- CsSrCO₃F (space group P6̄m2): SevenNet-l3i5 (machine-learned potential) volume 18 Å³/atom